First-principles data

With HSE06, we obtain for the (100) surface of In4AlPAs4 in I-4m2 (8.4 Å film) an E_surf of 0.60 J/m².
With r2SCAN, we obtain for a neutral Ag interstitial (Agᵢ) in AgCu₂BiF₈ in I422 (24-atom cell) a total magnetic moment per cell of 3 Bohr magnetons and a maximum atom-resolved spin moment of 0.606 Bohr magnetons.
With r2SCAN, we obtain for ZrInTe(100) in I4/mmm (6.0 Å film) a mean nearest-neighbour (NN) spacing of 2.951 Å, a distance between the top and bottom atomic planes of the slab of 4.865 Å and a smallest interatomic separation of 2.874 Å.
Calculations on the (110) surface of FeIr2Rh in Pmm2 (4.3 Å film) with LDA+SOC (remark: not the ground state; doubtful: it includes the strain energy of another functional's geometry) yield an E_surf of 2.62 J/m².
Calculations on a neutral interstitial B atom (Bᵢ) in Au₄In₁₀Bi in P1̄ (30-atom cell) with PBEsol yield an electronic DOS in a window of about ±0.4 eV centered on the Fermi energy of 0.369 states/eV per atom.
With r2SCAN, we obtain for a neutral Al vacancy (V_Al) in Mg₄AlSn in P4/mmm (24-atom cell) an electronic DOS in a window of about ±0.4 eV centered on the Fermi energy of 0.271 states/eV per atom.
Calculations on InMnF₃(100) in C2/m (16.2 Å film) with HSE06 (remark: not the ground state) yield a maximum atom-resolved spin moment of 4.399 Bohr magnetons.
Calculations on Zn-site Ga (Ga_Zn) (next to 4 S) in Zn₅S₂Te₃ in I4̄m2 (1 in 15) with r2SCAN+D3(BJ)-ATM yield a substitution energy E_sub of 1.61 eV.
With PBEsol, we obtain for VRu₃ in Pm3̄m a formation energy per atom of -0.07 eV/atom.
Calculations on Zr₂Pt₂Ga(010) in C2/c (11.2 Å film) with PBEsol yield an E_surf of 1.91 J/m².
With LDA, we obtain for Ti₃Zn₂N in P4₁32 an electronic DOS in a window of about ±0.4 eV centered on the Fermi energy of 0.923 states/eV per atom.
With WC, we obtain for Ga3SiCPN2 in Pm (remark: doubtful: it includes the strain energy of another functional's geometry) an energy of mixing ΔE_mix (reference states: Ga₃SiCN₃ and Ga₃SiCP₃, both in space group Pm) of 139.0 meV per atom.